Zn segregated at the Σ5 (310)[001] symmetric tilt grain boundary in fcc Rh, segregation site: most open Rh, boundary area per solute atom = 0.91 nm² / r²SCAN (remark: this method missed its lab check) / segregation energy from a substitutional site in bulk Rh (negative if bound) -0.11 eV